DFT results

Task: estimate the ωB97M-V//ωB97X-D3(BJ) result for gaseous SnI2 (name: tin diiodide) (remark: not checked against measurements).
Answer: VIE 8.86 eV, IE_ad (rearranged cation structure) 8.74 eV and adiabatic electron affinity Eea 1.94 eV

Task: estimate the ωB97M-V//ωB97X-D3(BJ) result for gaseous SnFBr (name: bromofluorotin) (remark: not checked against measurements).
Answer: VIE 10.23 eV, adiabatic ionisation potential (AIP) 10.10 eV, EA_vert 1.22 eV, adiabatic electron affinity Eea 1.43 eV and E(neutral) − E(anion) at the anion's equilibrium geometry 1.56 eV

Q: What does B2GP-PLYP-D3(BJ)//ωB97X-D3(BJ) give for gaseous RuClBr3 (name: tribromochlororuthenium) (remark: not checked against measurements)?
A: The VIE is 8.80 eV and the adiabatic ionisation potential (AIP) is 8.81 eV.

Task: estimate the r2SCAN-D4//ωB97X-D3(BJ) result for gaseous Mo(iPrCp)H (name: hydrido(isopropylcyclopentadienyl)molybdenum) (remark: not checked against measurements; a ground state's spin is unsure).
Answer: VIE 6.29 eV, adiabatic ionisation potential (AIP) 6.00 eV, EA_vert 0.49 eV, adiabatic electron affinity Eea 0.97 eV and E(neutral) − E(anion) at the anion's equilibrium geometry 1.17 eV

Task: estimate the B2GP-PLYP-D3(BJ)//ωB97X-D3(BJ) result for gaseous TaCl(OH) (name: chloro(hydroxo)tantalum) (remark: not checked against measurements; a ground state's spin is unsure).
Answer: VIE 7.47 eV, adiabatic ionisation potential (AIP) 7.21 eV, EA_vert 1.07 eV, adiabatic electron affinity Eea 1.10 eV and E(neutral) − E(anion) at the anion's equilibrium geometry 1.13 eV

Task: estimate the ωB97M-V//ωB97X-D3(BJ) result for gaseous SiCl3(NHMe) (name: trichloro(methylamino)silane) (remark: not checked against measurements).
Answer: VIE 9.81 eV, adiabatic ionisation potential (AIP) 9.16 eV, adiabatic electron affinity Eea 0.26 eV and E(neutral) − E(anion) at the anion's equilibrium geometry 2.44 eV

Task: estimate the B2GP-PLYP-D3(BJ)//ωB97X-D3(BJ) result for gaseous TaF4(NHMe) (name: tetrafluoro(methylamido)tantalum) (remark: not checked against measurements).
Answer: VIE 10.44 eV, adiabatic ionisation potential (AIP) 9.33 eV, EA_vert 0.16 eV, adiabatic electron affinity Eea 0.67 eV and E(neutral) − E(anion) at the anion's equilibrium geometry 1.32 eV

Task: estimate the CCSD(T)//ωB97X-D3(BJ) result for gaseous SiH3(CH2tBu) (name: (neopentyl)silane) (remark: not checked against measurements).
Answer: VIE 10.56 eV and adiabatic ionisation potential (AIP) 9.55 eV

Q: What does B2GP-PLYP-D3(BJ)//ωB97X-D3(BJ) give for gaseous B(allyl)Cl2 (name: (allyl)dichloroborane) (remark: not checked against measurements)?
A: The VIE is 9.81 eV, the adiabatic ionisation potential (AIP) is 9.30 eV, the adiabatic electron affinity Eea is 0.28 eV and the E(neutral) − E(anion) at the anion's equilibrium geometry is 2.65 eV.

Task: estimate the ωB97M-V//ωB97X-D3(BJ) result for gaseous 1,2,4,5-C6H2F4 (name: 1,2,4,5-tetrafluorobenzene).
Answer: VIE 9.49 eV and adiabatic ionisation potential (AIP) 9.13 eV

Task: estimate the ωB97M-V//ωB97X-D3(BJ) result for gaseous Bi(NMe2)3 (name: tris(dimethylamido)bismuth) (remark: not checked against measurements).
Answer: VIE 7.37 eV, adiabatic ionisation potential (AIP) 6.89 eV, adiabatic electron affinity Eea 0.15 eV and E(neutral) − E(anion) at the anion's equilibrium geometry 1.77 eV

Task: estimate the B2GP-PLYP-D3(BJ)//ωB97X-D3(BJ) result for gaseous WO(NH2) (name: amidooxotungsten) (remark: not checked against measurements).
Answer: VIE 8.13 eV and EA_vert 1.16 eV

Task: estimate the ωB97M-V//ωB97X-D3(BJ) result for gaseous AlH2Br (name: bromodihydridoaluminium).
Answer: VIE 10.68 eV and adiabatic ionisation potential (AIP) 10.38 eV

Task: estimate the ωB97M-V//ωB97X-D3(BJ) result for gaseous AlF2Br (name: bromodifluoroaluminium).
Answer: VIE 11.74 eV and adiabatic ionisation potential (AIP) 11.22 eV

Task: estimate the r2SCAN-D4//ωB97X-D3(BJ) result for gaseous Zr(OEt)2 (name: diethoxozirconium) (remark: not checked against measurements; a ground state's spin is unsure).
Answer: VIE 5.72 eV, adiabatic ionisation potential (AIP) 5.53 eV, EA_vert 0.28 eV and adiabatic electron affinity Eea 0.54 eV

Task: estimate the r2SCAN-D4//ωB97X-D3(BJ) result for gaseous SiH3(CH2Ph) (name: (benzyl)silane) (remark: not checked against measurements).
Answer: VIE 8.46 eV and adiabatic ionisation potential (AIP) 8.15 eV

Task: estimate the ωB97M-V//ωB97X-D3(BJ) result for gaseous GaH(NH2) (name: amidohydridogallium) (remark: not checked against measurements).
Answer: VIE 7.97 eV, adiabatic ionisation potential (AIP) 6.75 eV, EA_vert 0.75 eV, adiabatic electron affinity Eea 1.22 eV and E(neutral) − E(anion) at the anion's equilibrium geometry 1.56 eV

Task: estimate the PBE0-D3(BJ)//ωB97X-D3(BJ) result for gaseous GeH(CF3) (name: hydrido(trifluoromethyl)germanium) (remark: not checked against measurements).
Answer: VIE 9.88 eV, adiabatic ionisation potential (AIP) 9.28 eV, EA_vert 1.65 eV, adiabatic electron affinity Eea 1.76 eV and E(neutral) − E(anion) at the anion's equilibrium geometry 1.85 eV

Task: estimate the PBE0-D3(BJ)//ωB97X-D3(BJ) result for gaseous Sc(SH) (name: (sulfanyl)scandium) (remark: not checked against measurements; a ground state's spin is unsure).
Answer: VIE 6.25 eV, adiabatic ionisation potential (AIP) 6.25 eV, EA_vert 0.97 eV and adiabatic electron affinity Eea 1.05 eV

Q: What does ωB97M-V//ωB97X-D3(BJ) give for gaseous SbHBr (name: bromohydridoantimony) (remark: not checked against measurements)?
A: The VIE is 8.41 eV, the adiabatic ionisation potential (AIP) is 8.35 eV, the EA_vert is 1.57 eV, the adiabatic electron affinity Eea is 1.71 eV and the E(neutral) − E(anion) at the anion's equilibrium geometry is 1.76 eV.

Q: What does r2SCAN-D4//ωB97X-D3(BJ) give for gaseous Zr(NEt2)2 (name: bis(diethylamido)zirconium) (remark: not checked against measurements; a ground state's spin is unsure; not a one-electron transition, so may not be a spectrum's first strong band)?
A: The VIE is 5.35 eV.

Task: estimate the PBE0-D3(BJ)//ωB97X-D3(BJ) result for gaseous Ni(CO)3(CNMe) (name: tricarbonyl(methyl isocyanide)nickel) (remark: not checked against measurements; the double hybrid and the other functionals disagree).
Answer: VIE 7.59 eV and adiabatic ionisation potential (AIP) 7.13 eV

Task: estimate the CCSD(T)//ωB97X-D3(BJ) result for gaseous BF (name: boron monofluoride).
Answer: VIE 11.20 eV and adiabatic ionisation potential (AIP) 11.11 eV

Q: What does ωB97M-V//ωB97X-D3(BJ) give for gaseous MoO2Cl(OiPr) (name: chloro(isopropoxo)dioxomolybdenum) (remark: not checked against measurements)?
A: The VIE is 11.11 eV, the EA_vert is 1.06 eV, the adiabatic electron affinity Eea is 2.03 eV and the E(neutral) − E(anion) at the anion's equilibrium geometry is 2.76 eV.

Q: What does CCSD(T)//ωB97X-D3(BJ) give for gaseous SeH (name: selenium monohydride) (remark: not checked against measurements)?
A: The VIE is 9.76 eV, the adiabatic ionisation potential (AIP) is 9.75 eV, the EA_vert is 2.12 eV and the E(neutral) − E(anion) at the anion's equilibrium geometry is 2.12 eV.

Q: What does CCSD(T)//ωB97X-D3(BJ) give for gaseous AsOI (name: iodooxoarsenic) (remark: not checked against measurements)?
A: The VIE is 9.97 eV, the adiabatic ionisation potential (AIP) is 9.49 eV and the adiabatic electron affinity Eea is 1.92 eV.

Q: What does r2SCAN-D4//ωB97X-D3(BJ) give for gaseous HfF2(NMe2) (name: (dimethylamido)difluorohafnium) (remark: not checked against measurements)?
A: The VIE is 7.14 eV, the adiabatic ionisation potential (AIP) is 6.87 eV, the EA_vert is 0.55 eV, the adiabatic electron affinity Eea is 0.56 eV and the E(neutral) − E(anion) at the anion's equilibrium geometry is 0.63 eV.

Task: estimate the B2GP-PLYP-D3(BJ)//ωB97X-D3(BJ) result for gaseous ZnCl(hfac) (name: chloro(hexafluoroacetylacetonato)zinc) (remark: not checked against measurements).
Answer: VIE 10.63 eV, adiabatic ionisation potential (AIP) 10.13 eV, EA_vert 1.63 eV, adiabatic electron affinity Eea 2.17 eV and E(neutral) − E(anion) at the anion's equilibrium geometry 2.58 eV

Q: What does CCSD(T)//ωB97X-D3(BJ) give for gaseous Me2C=CH2 (name: isobutene)?
A: The VIE is 9.56 eV and the adiabatic ionisation potential (AIP) is 9.19 eV.

Task: estimate the ωB97M-V//ωB97X-D3(BJ) result for gaseous Nb(SiH3)F4 (name: tetrafluoro(silyl)niobium) (remark: not checked against measurements).
Answer: VIE 10.38 eV, IE_ad (rearranged cation structure) 7.76 eV, EA_vert 1.32 eV, adiabatic electron affinity Eea 2.18 eV and E(neutral) − E(anion) at the anion's equilibrium geometry 2.81 eV

Task: estimate the B2GP-PLYP-D3(BJ)//ωB97X-D3(BJ) result for gaseous Zr(OMe) (name: methoxozirconium) (remark: not checked against measurements; spin-contaminated).
Answer: VIE 5.94 eV, adiabatic ionisation potential (AIP) 5.90 eV, EA_vert 0.11 eV, adiabatic electron affinity Eea 0.22 eV and E(neutral) − E(anion) at the anion's equilibrium geometry 0.36 eV

Q: What does B2GP-PLYP-D3(BJ)//ωB97X-D3(BJ) give for gaseous CHFBrI (name: bromofluoroiodomethane)?
A: The VIE is 9.82 eV.